With PBE0-D3(BJ)//ωB97X-D3(BJ), we obtain for the gas-phase dissociative ionization e⁻ + RuCpMe(CO)2 → RuMe(CO)2 + Cp⁺ + 2 e⁻ (remark: not checked against measurements) a thermodynamic energy threshold E_thr at 0 K of 12.34 eV.

Calculations on the reaction Ir(acac)(CO)2(g) + Al(C2H5)3(g) → IrAl(s) + CH3C(O)CHCCH2(g) + 3 C2H4(g) + 2 CO(g) + H2(g) + H2O(g) (acac: acetylacetonate) with r²SCAN+rVV10//rev-vdW-DF2 (remark: this method missed its lab check, putting depositions too far uphill) yield an electronic contribution to the reaction energy of 4.18 eV, a free energy of reaction, ΔG_r, at 200 °C and a partial pressure of 1 bar for each gas of -0.47 eV, a free energy of reaction, ΔG_r, at 300 °C and a partial pressure of 1 bar for each gas of -1.32 eV and a free energy of reaction, ΔG_r, at 400 °C and a partial pressure of 1 bar for each gas of -2.16 eV.

With r²SCAN-D4//ωB97X-D3(BJ), we obtain for the gas-phase ion-pair formation e⁻ + SnCl2Br2 → SnClBr2⁺ + Cl⁻ + e⁻ (remark: not checked against measurements) a thermodynamic energy threshold E_thr at 0 K of 8.31 eV.

Calculations on dissolved Pt in orthorhombic TiSi2 (space group Fddd, no. 70) (rich limits set by the pure elements or spontaneous vacancies, ignoring other compounds) with r2SCAN (remark: this method missed its lab check; this route is in doubt) yield an activation energy for Si-vacancy-mediated diffusion at equilibrium under Ti-rich conditions, referenced to the most stable site of 1.90 eV and a Q (V_Si mechanism, equilibrium, Si-rich, from the most stable site) of 3.64 eV.

With r²SCAN+rVV10, we obtain for Hf(OiPr)4 adsorbed on Mo(110), with half a layer of O in threefold hollows (2×1) (coverage 0.55 per nm², intact) a surface deformation energy of 0.65 eV, a distortion energy of the adsorbate, E_dist,ads of 2.19 eV, an interaction energy (E_int) of the distorted fragments, adsorbate and surface of -6.07 eV and a nonlocal dispersion contribution to the adsorption energy of -1.51 eV.

Calculations on a Zn atom (bonded to 5 O at 1.93 to 2.21 Å) in amorphous In-Ga-Zn oxide (In:Ga:Zn = 2:1:1) (defect-free, quenched sample 5) with HSE06 on r²SCAN geometries (remark: such values missed their lab check; a learned potential made the glass) yield an electric quadrupole interaction constant C_Q(⁶⁷Zn) of -26.9 MHz.

With r2SCAN, we obtain for an interstitial Ta atom in monoclinic HfO2 (net spin 1 μB at charge 0 and 0 μB at charge -1) (remark: the host also self-traps holes; such values missed their lab check) a full width at half maximum of the emission band at 0 K for hole capture at charge -1 of 0.42 eV.

With r²SCAN on r²SCAN+rVV10 geometries, we obtain for the reaction Si-H + H2O → Si-OH + H2 of one molecule with one Si-H bond in amorphous hydrogenated silicon carbide (a-SiC:H) containing 42 at.% hydrogen (Si40C44H60 model) (at one 1.48 Å bond picked as typical, with the attacked Si bonded to H at 1.48, C at 1.92, C at 1.93 and C at 2.03 Å, and the leaving H to 1 Si) (remark: not checked against measurements; the glass is a bond-switching model) an E(pre-reaction complex) − E(empty glass) − E(free molecule) of 0.00 eV.

Calculations on β-Ga2O3 (C2/m) with Zr on 1.67% of the Ga sites (6.3×10²⁰ cm⁻³) (periodic array of neutral dopants, site beside 6 O, at the undoped r2SCAN lattice) with r2SCAN (remark: the same calculation in HSE06 missed its lab check) yield a change in optical m* on switching on spin-orbit coupling for the pristine host in the rigid-band approximation (RBA) at the same n-type carrier density of 0.0 %.

Calculations on the reaction CHO2* → CHO* + O* at a full inhibitor layer of HCOOH (bound by HCOOH → CHO2* + ½ H2; 7.6 per nm²) on clean Ru(0001) (1.57 nm² cell) with RPBE//r²SCAN+rVV10 (remark: r2SCAN+rVV10 missed its lab check on layers' densities and losses; the products may lie far above their lowest places) yield a reaction energy ΔE, products in the adsorbed state of 2.12 eV.

Calculations on an Al-on-Ni antisite in B2 AlNi with r2SCAN (remark: not checked against measurements) yield a diagonal component of the isotropic elastic dipole tensor, P_11 = P_22 = P_33 (positive for lattice expansion) of 7.3 eV.

Calculations on trigonal SiO2 (space group P3_121, no. 152) (α-quartz structure, in tension along [10-1-1], other stresses relaxed) with r2SCAN (remark: the indices depend on the axes' setting, which may be turned 180° about c from the usual one; past the peak, where the crystal may have given way) yield a volumetric strain at a tensile strain of 5% of 6.5 %.

Calculations on acetone adsorbed on diamond(100)-(2×1), with one H on each dimer atom (coverage 0.99 per nm², intact) with ωB97M-V//r²SCAN+rVV10 (remark: not checked against measurements) yield an energy of adsorption, negative when adsorption is favorable of -0.39 eV.

With DD-r²SCAN, we obtain for a Ru-for-Ga substitution in α-GaN (net spin 0 μB at charge +1 and 1 μB at charge 0) (remark: such values missed their lab check) a Franck–Condon relaxation energy in charge state +1 after a vertical transition from charge state 0 of 0.68 eV, a Huang–Rhys S of the final charge state +1 after a vertical transition at the geometry of charge state 0 of 13, an effective phonon energy at charge +1, +1/0 configuration coordinate of 46 meV, a Franck–Condon relaxation energy in charge state 0 after a vertical transition from charge state +1 of 0.68 eV, a Huang–Rhys S of the final charge state 0 after a vertical transition at the geometry of charge state +1 of 14 and an effective phonon energy at charge 0, +1/0 configuration coordinate of 45 meV.

Calculations on the Ru_n cluster (n = 2) adsorbed on a 1T-phase SnS2 monolayer (unreacted with the surface) with HSE06+D3(BJ)//r²SCAN+rVV10 (remark: the same calculation in r2SCAN+rVV10 missed its lab check; a much lower form may have been missed; rests on an intact structure that is metastable against reacting with the surface; its magnetic state differs between methods) yield an energy of the heaped or upright form less the flat-lying form of -0.73 eV.

With r²SCAN+rVV10, we obtain for one Ga atom on free-standing pristine monolayer 1T-HfSe2 (where it lands) (remark: the spin state depends on the k-mesh) a Hirshfeld spin population of Ga, N↑ − N↓ of 0.00 Bohr magnetons and a spin moment of the whole cell (N↑ − N↓) of 1 Bohr magnetons.

Calculations on the reaction Al-O + HBr → Al-Br + H-O of one molecule with one Al-O bond in amorphous-phase Al2O3 (at one 1.88 Å bond picked for a low transition state, with the attacked Al bonded to 5 O, and the leaving O to 3 Al at angles of 94° and 131° to the bond) with PBE0-D3(BJ) on r²SCAN+rVV10 geometries (remark: a learned potential made the glass; the molecule falls apart with no barrier; the attacked bond doesn't fully break) yield a calculated Γ–Γ gap of the periodic cell in the product configuration of 6.14 eV.

With r²SCAN on PBEsol geometries, we obtain for antisite disorder in AuAl (space group P21/m) (long-range order parameter 0.00, where 1 is ordered and 0 random) (remark: the perfect host distorts too; the lattice partly rebuilt itself on relaxing; a cell changed shape, which a film might not allow; not fully relaxed) a density of states at the Fermi level of 0.27 states/(eV atom) and a total energy per atom referenced to the perfect lattice of 0.148 eV atom⁻¹.

Calculations on the gas-phase ion-pair formation e⁻ + InMeF → InMe⁺ + F⁻ + e⁻ with PBE0-D3(BJ)//ωB97X-D3(BJ) (remark: not checked against measurements) yield a thermodynamic energy threshold E_thr at 0 K of 7.69 eV.

Calculations on a Ga atom (bonded to 4 O; 3.96 Å from the defect) at an O vacancy (charge 0; the missing O was bonded to 1 In, 1 Ga and 2 Zn; nearest metals In at 1.5 Å, Ga at 1.8 Å, Zn at 2.2 Å, Zn at 2.7 Å and Ga at 3.5 Å) in amorphous InGaZnO4 generated with a cooling rate of 3 K/ps with HSE06 on r²SCAN geometries (remark: such values missed their lab check; a learned potential made the glass; includes a lasting rearrangement of the glass) yield a ⁷¹Ga quadrupolar coupling constant C_Q of -13.9 MHz.

With r2SCAN, we obtain for H_i in a-Ga2O3 (charge -1, with H bonded to Ga at 1.52 Å, and 2.38 Å from the nearest O) (remark: a learned potential made the glass; this method's wavenumbers just missed their lab check) a highest harmonic wavenumber of H of 2121 cm-1 and a QTAIM charge of H of -0.35 e.

Calculations on a free-standing 1.32 nm diameter [110] nanowire of cubic CoSi2 (space group Fm-3m, no. 225) (41 atoms per repeat, as Co14Si27) with RPBE on rescaled r²SCAN geometries (remark: this method missed its lab check on elements' work functions) yield a WF of 4.50 eV.

Calculations on the reaction NH3(g) + CH3* → NH2* + CH4(g) (exchange with a surface group; the molecule's H atom bonds to the surface group's C atom, and the rest of the molecule stays on the surface) at a surface In atom next to Ga on H-terminated GaN(0001) apart from the reaction site (H on three top atoms in four, a neighbouring Ga bears H, 1.05 nm² cell) with rev-vdW-DF2//r²SCAN+rVV10 (remark: not checked against measurements) yield an adsorption energy before reaction (negative if bound) of -1.68 eV, a reaction energy from separated reactants to separated products of -0.82 eV, an energy of the adsorbed products relative to the separated reactants, before desorption of -1.07 eV and an E_des (product) of 0.24 eV.

With PBE0-D3(BJ)//ωB97X-D3(BJ), we obtain for the gas-phase protolysis ZnCl2 + H2O2 → Zn(OOH)Cl + HCl a ΔH of reaction at 298 K of 93.7 kJ/mol.